Computed values

Calculations on the tin telluride SnTe (Pnma) with vdW-DF3-opt2 yield a formation energy of -0.28 eV per atom. In experiments on SnTe (NaCl structure (B1), Fm-3m), the formation enthalpy is -61.2 kJ/mol (298 K).